Ru2CaBaO6 (Pmn2_1, orthorhombic) (under 2.5 GPa) was studied in r²SCAN, where its unit cell dimension a equals 7.815 Å, its b lattice parameter equals 5.559 Å, its c lattice constant equals 5.532 Å, its density ρ equals 6.570 g/cm^3, its mean distance to the closest neighbouring atom equals 2.079 Å and its min. Ba–1NN distance equals 2.539 Å.

Within r²SCAN+D3(BJ), CO2 (P4_2/mnm, tetragonal) is found to have a conduction-band effective mass of 0.71 m_0.

Within r²SCAN, hexagonal NiSrO3 (under 3 GPa) is found to have an absorption edge at α = 10 μm⁻¹ of 2.160 eV, a spectral reflectance at 589 nm of 35.29 %, a refractive index at 589 nm of 3.902, an extinction coefficient at 589 nm of 0.296, a refractive index at 193 nm of 1.539 and an extinction coefficient at 193 nm of 0.918.

Within HSE, MnRbCsF5 (Pmmm, orthorhombic) is found to have a formation energy of -2.89 eV atom⁻¹.

AuTaBr6 (R-3) was studied in HSE, where its theoretical min. direct gap equals 1.703 eV.

pyrite-type PtN2 (+1.5% [001] uniaxial strain, lateral dimensions fixed) was studied in GGA-PBEsol, where its total energy per atom referenced to zero strain equals 4.794 meV per atom and its σ (uniaxial, tension positive) equals 10.83 GPa.

Within r²SCAN+D4, ordered GaSe0.5S0.5 (R3m, rhombohedral) ((0001)-plane biaxial strain: +1%) is found to have a conduction-band effective mass of 0.19 m_0.

Within Stillinger-Weber (force field), Hg2Cd2SSe3 (R3m, rhombohedral) is found to have a softest optical mode frequency at q = 0 (negative if unstable) of 37.68 cm^-1.